the gas-phase protolysis Ir(MeCp)(cod) + HCl → Ir(cod)Cl + MeCpH, MeCpH: 1-methylcyclopentadiene, cod: 1,5-cyclooctadiene
functional: PBE0-D3(BJ)//ωB97X-D3(BJ)
remark: the same calculation in ωB97M-V missed its lab check on transition metals' reaction enthalpies
reaction enthalpy ΔH_r (298 K): 101.6 kJ/mol

gas-phase ligand-exchange reaction TaBr5 + Al(CH3)2Cl → TaBr4Cl + Al(CH3)2Br
functional: ωB97M-V//ωB97X-D3(BJ)
remark: not checked against measurements
reaction enthalpy ΔH_r (298 K): -3.4 kJ/mol
ΔG_r at 1 bar and 100 °C: -6.2 kJ/mol
ΔG_r at 1 bar and 200 °C: -7.1 kJ/mol
ΔG_r at 1 bar and 300 °C: -8.0 kJ/mol
ΔG_r at 1 bar and 400 °C: -8.9 kJ/mol

gas-phase reaction Al(CH3O)(CH3)2 → Al(CH3O)(CH3) + CH3
functional: ωB97M-V//PBE0-D3(BJ)
remark: not checked against measurements
heat of reaction, ΔH, at 298 K: 356.5 kJ/mol

gas-phase reaction CH3CH(CH3)NH2 → CH3CHCH3 + NH2
functional: r²SCAN-D4//PBE0-D3(BJ)
remark: not checked against measurements
heat of reaction, ΔH, at 298 K: 320.7 kJ/mol

reaction of TiBr4 with H2O2 to form Ti(OOH)Br3 and HBr in the gas phase
functional: CCSD(T)//ωB97X-D3(BJ)
remark: the same calculation in ωB97M-V missed its lab check on transition metals' reaction enthalpies
reaction enthalpy ΔH_r (298 K): -7.6 kJ/mol

the gas-phase reaction SiCl3OCH(CH2N(CH3)2)(CH3) → CH3N(CH3)CH2CHCH2 + SiCl3OH
functional: ωB97M-V//PBE0-D3(BJ)
remark: not checked against measurements
heat of reaction, ΔH, at 298 K: 79.8 kJ/mol

gas-phase reaction Al(acac)(CH3)2 → Al(CH3C(O)CHC(CH2)O)(CH3) + CH4, acac: acetylacetonate
functional: ωB97M(2)//PBE0-D3(BJ)
remark: the same calculation in ωB97M-V missed its lab check
heat of reaction, ΔH, at 298 K: 94.5 kJ/mol

the gas-phase reaction Mg(OEt)2 + NH3 → Mg(NH2)(OEt) + EtOH
functional: ωB97M(2)//PBE0-D3(BJ)
remark: not checked against measurements
ΔrH(298 K): 57.2 kJ/mol